First-principles data

When W2Te3Se (Pmn21) (no spin) is calculated with r2SCAN+rVV10, the formation energy is -0.23 eV per atom. When La2ReO6 (P21/c) is calculated with DFT (r2SCAN), the spin polarisation of a current along its best direction is 0.0 %, the largest altermagnetic splitting is 0.00 eV, the mean altermagnetic splitting is 0.000 eV and the lead of the best altermagnetic order over the best other is -3.9 meV per magnetic atom. When SnMo6S8 (P-1) (without spin polarization) is calculated with DFT (r2SCAN), the density is 5.56 g/cm³, the cohesive energy is 4.80 eV/atom and the states at Fermi level is 0.435 per eV per atom. When FeNi3Al2Si2 (P1) is calculated with DFT (r2SCAN), the formation energy is -0.50 eV per atom. We ran DFT (r2SCAN) on La2Pt3Ge5 (P4/nmm) and found that its density is 10.23 g/cm³, its energy above competing phases is 26 meV/atom, its cohesive energy is 5.34 eV/atom and its states at Fermi level is 0.44 per eV per atom. We ran hybrid DFT (HSE06) on La2Fe2O3Te2 (I4/mmm) and found that its calculated band gap is 2.26 eV. We ran DFT (r2SCAN) on Ba2TiNbO6 (Fm-3m) (remark: the magnetic order is undecided) and found that its largest atomic moment is 0.10 μB, its magnetisation is 0.02 T, its size of the spin polarisation at Fermi level is 5 % and its lead of parallel spins over the best other order is 1 meV per magnetic atom. We ran Slack's formula on r2SCAN's elastic constants on BiMg2AlO6 (R3) and found that its lattice thermal conductivity at 300 K by Slack's formula is 18.5 W/(m K). We ran DFT (r2SCAN) on HfTa3C4 (Pm-3m) and found that its volume is 11.4 Å³ per atom. When LuSeI (Pmmn) is calculated with DFT (r2SCAN), the volume is 35.6 Å³ per atom. When La2Cu2Tl (P4/mbm) is calculated with DFT (PBE), the density is 8.12 g/cm³, the energy above competing phases is 9 meV/atom, the cohesive energy is 3.80 eV/atom and the states at Fermi level is 0.76 per eV per atom. When CdFeMo2O8 (I-4) is calculated with DFT (r2SCAN), the volume is 11.7 Å³ per atom. We ran DFT (PBE) on ScF3 (Pm-3m) and found that its magnetic moment is 0.00 μB per atom. We ran DFT (r2SCAN) on TiCuSiP (P4/nmm) and found that its volume is 13.6 Å³ per atom. When Li2Be(NH2)4 (I-42m) is calculated with hybrid DFT (HSE06), the volume is 7.6 Å³ per atom. When LuCu5S4 (C2/m) (without spin polarization) is calculated with DFT (PBE), the density is 5.87 g/cm³, the cohesive energy is 3.96 eV/atom and the states at Fermi level is 0.24 per eV per atom. Experimentally, LuCu5S4 (hexagonal Cu5RTe4 type) has a density of 5.77 g/cm³ (direct density measurement).